With PBEsol, we obtain for GaCu2BS4 in I-4, no. 82 an enthalpy of formation of -0.5 eV per atom.
Calculations on RhBaAsO6 in P312, no. 149 with PBEsol yield an enthalpy of formation of -1.5 eV per atom.